Simulation summary

Compound & Case & Method & Remark & Average rate of phonon scattering by defects at 2 THz from bond-stiffness changes alone [ns⁻¹] & Average rate of phonon scattering by defects at 3 THz from bond-stiffness changes alone [ns⁻¹] & Average rate of phonon scattering by defects at 4 THz from bond-stiffness changes alone [ns⁻¹] & Average rate of phonon scattering by defects at 6 THz from bond-stiffness changes alone [ns⁻¹] & Average rate of phonon scattering by defects at 8 THz from bond-stiffness changes alone [ns⁻¹] & Average rate of phonon scattering by defects at 12 THz from bond-stiffness changes alone [ns⁻¹] \\
\hline
4H-silicon carbide & Ru substitutional on C (Ru_C), 4H structure, k site of the C sublattice, charge state 0, n_def = 1e20 cm⁻³ & PBEsol (partly with r2SCAN force constants) + T-matrix and Boltzmann transport & the same calculation in r2SCAN missed its lab check; from a small supercell, whose images affect the defect strongly & 0.25 & 58 & 9.8 & 75 & 130 & 110 \\